DFT results

| crystal | symmetry | case | theory | remark | result |
|---|---|---|---|---|---|
| wurtzite ZnO | P63mc, #186 | gold atom occupying a zinc lattice site (AuZn), q = -1, Au relaxed off-site, no electron–phonon scattering, defect density 1e20 cm⁻³, isotropic average | HSE06 (partly with r2SCAN force constants) + T-matrix and Boltzmann transport | the same calculation in r2SCAN missed its lab check on dopants that give free carriers; the defect's scattering is probably a little low | lattice thermal conductivity at 300 K with defect scattering from force-constant changes only 35.4 W/m-K |
| C | Fd-3m | Na on C's site, neutral, 3 unpaired electrons, 1e20 defects/cm³ | HSE06 (partly with r2SCAN force constants) + T-matrix and Boltzmann transport | the same calculation in r2SCAN missed its lab check; leaves out scattering by the defect's spin or reorientation; from a small supercell, whose images affect the defect strongly; rough, as an atom is too loosely held to be harmonic | k_L (T = 300 K, boundary scattering length 20 nm) 63.6 W/m-K; k_L (T = 300 K, boundary scattering length 100 nm) 177 W/m-K; k_L (T = 300 K, boundary scattering length 1000 nm) 379 W/m-K |
| 3C-SiC | F-43m | interstitial O, neutral, 1e20 defects/cm³ | HSE06 (partly with r2SCAN force constants) + T-matrix and Boltzmann transport | the same calculation in r2SCAN missed its lab check; from a small supercell, whose images affect the defect strongly; rough, as an atom is too loosely held to be harmonic | κ_lat at 300 K with defect-induced IFC changes alone (defect mass set to zero) 220 W/m-K |
| cubic BAs | F-43m, #216 | tungsten atom occupying a boron lattice site (WB), net charge -1, off-centre W in the optimised geometry, akin to an interstitial with an adjacent vacancy, scattering by mobile carriers omitted | r2SCAN + T-matrix and Boltzmann transport | this method missed its lab check on dopants that give free carriers; rough, as its electronic state depends on the k-points | lattice thermal conductivity κ_L (300 K, 1e17 defects/cm³) 1370 W/m-K; phonon thermal conductivity at 300 K and a defect density of 1 × 10¹⁸ cm⁻³ 905 W/m-K; κ_L at 300 K with 1 × 10¹⁹ defects/cm³ 260 W/m-K; 300 K lattice thermal conductivity at a defect density of 1E20 cm-3 66.1 W/m-K |
| monoclinic HfO2 | P21/c, #14 | phosphorus atom occupying a hafnium lattice site (PHf), q = -1, P relaxed off-site, no electron–phonon scattering, defect density 1e20 cm⁻³, isotropic average | HSE06 (partly with r2SCAN force constants) + T-matrix and Boltzmann transport | the same calculation in r2SCAN missed its lab check on dopants that give free carriers; the defect's scattering is probably a little low; the host's anharmonic force constants fit less well than usual | lattice thermal conductivity at 300 K with defect scattering from force-constant changes only 10.8 W/m-K |
| tetragonal rutile SnO2 | - | tantalum atom occupying a tin lattice site (TaSn), defect charge +1, conc. 1E20 cm-3, w/o free-carrier scattering, directional avg. | PBEsol (partly with r2SCAN force constants) + T-matrix and Boltzmann transport | the same calculation in r2SCAN missed its lab check on dopants that give free carriers; the defect's scattering is probably a little low | lattice thermal conductivity at 300 K with defect scattering from force-constant changes only 33.8 W/m-K |
| ZnInGaO4 | R3m | Sb on Ga's site, ordered model, neutral, 1e20 defects/cm³, averaged over directions | HSE06 (partly with r2SCAN force constants) + T-matrix and Boltzmann transport | the same calculation in r2SCAN missed its lab check; the real, disordered material conducts heat much less well | k_L (T = 300 K, boundary scattering length 20 nm) 4.75 W/m-K; k_L (T = 300 K, boundary scattering length 100 nm) 7.38 W/m-K; k_L (T = 300 K, boundary scattering length 1000 nm) 11.2 W/m-K |
| monoclinic Ga2O3 | - | V_O, orientation-averaged, oxygen site of coordination number 4, charge state +2, defects at 1E20/cm3, phonon scattering by carriers ignored | HSE06 (partly with r2SCAN force constants) + T-matrix and Boltzmann transport | the same calculation in r2SCAN missed its lab check on dopants that give free carriers; the defect's scattering is probably a little low; a lower structure may have been missed; this charge state may not be the stable one | k_L (T = 300 K, boundary scattering length 20 nm) 4.88 W/m-K; k_L (T = 300 K, boundary scattering length 100 nm) 7.47 W/m-K; k_L (T = 300 K, boundary scattering length 1000 nm) 11.1 W/m-K |
| wurtzite AlN | P63mc, #186 | carbon atom occupying a nitrogen lattice site (CN), neutral defect, S = 1/2, concentration 1 × 10²⁰ cm⁻³, directionally averaged | HSE06 (partly with r2SCAN force constants) + T-matrix and Boltzmann transport | the same calculation in r2SCAN missed its lab check; leaves out scattering by the defect's spin or reorientation; from a small supercell, whose images affect the defect strongly | k_L (T = 300 K, boundary scattering length 20 nm) 30.6 W/m-K; k_L (T = 300 K, boundary scattering length 100 nm) 65.1 W/m-K; k_L (T = 300 K, boundary scattering length 1000 nm) 103 W/m-K |
| monoclinic ZrO2 | P21/c | Zn on Zr's site, charge -2, no free-carrier scattering, 1e20 defects/cm³, averaged over directions | HSE06 (partly with r2SCAN force constants) + T-matrix and Boltzmann transport | the same calculation in r2SCAN missed its lab check on dopants that give free carriers; the defect's scattering is probably a little low; the host's anharmonic force constants fit less well than usual | k_L (T = 300 K, boundary scattering length 20 nm) 4.37 W/m-K; k_L (T = 300 K, boundary scattering length 100 nm) 6.07 W/m-K; k_L (T = 300 K, boundary scattering length 1000 nm) 7.97 W/m-K |
| zinc-blende InP | F-43m, #216 | silicon atom occupying a phosphorus lattice site (SiP), defect charge -1, concentration 1e20 cm⁻³, carrier-phonon scattering not included | HSE06 (partly with r2SCAN force constants) + T-matrix and Boltzmann transport | the same calculation in r2SCAN missed its lab check on dopants that give free carriers; the change in the bonds probably reaches beyond the atoms calculated | lattice thermal conductivity κ_L at 300 K in the mass-only approximation for defect scattering 71.6 W/m-K |
| zinc-blende BP | - | antimony atom occupying a phosphorus lattice site (SbP), neutral defects at 1e20 cm⁻³ | PBEsol (partly with r2SCAN force constants) + T-matrix and Boltzmann transport | the same calculation in r2SCAN missed its lab check | lattice thermal conductivity κ_L at 300 K in the mass-only approximation for defect scattering 150 W/m-K; lattice thermal conductivity at 300 K with defect scattering from force-constant changes only 406 W/m-K |
| BN | F-43m, #216 | aluminum atom occupying a boron lattice site (AlB), zero net charge | HSE06 (partly with r2SCAN force constants) + T-matrix and Boltzmann transport | the same calculation in r2SCAN missed its lab check | lattice thermal conductivity κ_L (300 K, 1e17 defects/cm³) 903 W/m-K; phonon thermal conductivity at 300 K and a defect density of 1 × 10¹⁸ cm⁻³ 884 W/m-K; κ_L at 300 K with 1 × 10¹⁹ defects/cm³ 769 W/m-K; 300 K lattice thermal conductivity at a defect density of 1E20 cm-3 480 W/m-K; phonon thermal conductivity at 300 K and a defect density of 1 × 10²¹ cm⁻³ 212 W/m-K |
| zinc-blende AlSb | - | copper atom occupying an aluminum lattice site (CuAl), defect charge -2, concentration 1e20 cm⁻³, carrier-phonon scattering not included | HSE06 (partly with r2SCAN force constants) + T-matrix and Boltzmann transport | the same calculation in r2SCAN missed its lab check on dopants that give free carriers | lattice thermal conductivity κ_L at 300 K in the mass-only approximation for defect scattering 55.1 W/m-K |
| alpha-Al2O3 | R-3c | Zn on Al's site, charge -1, no free-carrier scattering, 1e20 defects/cm³, averaged over directions | PBEsol (partly with r2SCAN force constants) + T-matrix and Boltzmann transport | the same calculation in r2SCAN missed its lab check on dopants that give free carriers; the defect's scattering is probably a little low | lattice thermal conductivity at 300 K with defect scattering from force-constant changes only 33.4 W/m-K |
| periclase (MgO) | - | rhodium atom occupying a magnesium lattice site (RhMg), defect charge +1, concentration 1e20 cm⁻³, carrier-phonon scattering not included | r2SCAN + T-matrix and Boltzmann transport | this method missed its lab check on dopants that give free carriers; the defect's scattering is probably a little low | lattice thermal conductivity at 300 K with defect scattering from force-constant changes only 50.5 W/m-K |
| diamond cubic Si | Fd-3m, #227 | substitutional selenium (SeSi), defect charge +2, concentration 1e20 cm⁻³, carrier-phonon scattering not included | r2SCAN + T-matrix and Boltzmann transport | this method missed its lab check on dopants that give free carriers | lattice thermal conductivity κ_L at 300 K in the mass-only approximation for defect scattering 98.7 W/m-K; lattice thermal conductivity at 300 K with defect scattering from force-constant changes only 132 W/m-K |
| zinc-blende Ge0.5Si0.5 | - | zirconium atom occupying a silicon lattice site (ZrSi), ordered structure, neutral charge state, off-center Zr | r2SCAN + T-matrix and Boltzmann transport | this method missed its lab check; the real, disordered material conducts heat much less well | lattice thermal conductivity κ_L (300 K, 1e17 defects/cm³) 126 W/m-K; phonon thermal conductivity at 300 K and a defect density of 1 × 10¹⁸ cm⁻³ 117 W/m-K; κ_L at 300 K with 1 × 10¹⁹ defects/cm³ 80.9 W/m-K; 300 K lattice thermal conductivity at a defect density of 1E20 cm-3 34.8 W/m-K; phonon thermal conductivity at 300 K and a defect density of 1 × 10²¹ cm⁻³ 11.9 W/m-K |
| diamond-cubic Ge | Fd-3m, #227 | boron in an interstitial position (B_i), q = +1, without phonon-carrier scattering | PBEsol (partly with r2SCAN force constants) + T-matrix and Boltzmann transport | the same calculation in r2SCAN missed its lab check on dopants that give free carriers; from a small supercell, whose images affect the defect strongly; the host's gap nearly or wholly closes in this functional; the force constants are rough | lattice thermal conductivity κ_L (300 K, 1e17 defects/cm³) 49.9 W/m-K; phonon thermal conductivity at 300 K and a defect density of 1 × 10¹⁸ cm⁻³ 49.6 W/m-K; κ_L at 300 K with 1 × 10¹⁹ defects/cm³ 46.8 W/m-K; 300 K lattice thermal conductivity at a defect density of 1E20 cm-3 35.4 W/m-K; phonon thermal conductivity at 300 K and a defect density of 1 × 10²¹ cm⁻³ 21.1 W/m-K |
| zinc-blende GaP | F-43m, #216 | hydrogen atom occupying a phosphorus lattice site (HP), q = +2, H relaxed off-site, no electron–phonon scattering, defect density 1e20 cm⁻³ | PBEsol (partly with r2SCAN force constants) + T-matrix and Boltzmann transport | the same calculation in r2SCAN missed its lab check on dopants that give free carriers; the defect's scattering is probably a little low; rough, as an atom is too loosely held to be harmonic | k_L (T = 300 K, boundary scattering length 20 nm) 5.36 W/m-K; k_L (T = 300 K, boundary scattering length 100 nm) 8.93 W/m-K; k_L (T = 300 K, boundary scattering length 1000 nm) 12.2 W/m-K |
| bixbyite In2O3 | Ia-3 | H on O's site, charge +1, no free-carrier scattering, 1e20 defects/cm³ | r2SCAN + T-matrix and Boltzmann transport | this method missed its lab check on dopants that give free carriers; rough, as an atom is too loosely held to be harmonic | lattice thermal conductivity κ_L at 300 K in the mass-only approximation for defect scattering 13.4 W/m-K |